DFT results

PET-OMat-S (machine-learned potential) gives MgIn (space group P4/mmm) ((110) in-plane biaxial strain of +1%) (remark: doubtful: it relaxed to a cell whose proportions differ from the given one's by over 8%; without LO-TO splitting) a top zone-centre optical mode of 182 cm-1.
PBEsol predicts that 15R-carborundum (+0.75% [0001]/[11-20] shear strain) has an avg. NN distance rNN of 1.884 Å, a shortest Si nearest-neighbour distance of 1.883 Å and a d_max from Si to its first coordination shell of 1.895 Å.